Calculated properties

Calculations on monoclinic Pb<sub>5</sub>Si<sub>4</sub>C<sub>3</sub> [Pm] with DFT-LDA yield a density of electronic states g(E) within roughly 0.4 eV on either side of the Fermi level of 0.285 states/eV per atom.

With GGA-PBEsol, we obtain for InSbF6 [C2/m] (+3% uniaxial strain along [100]) a computed direct band gap of 3.327 eV.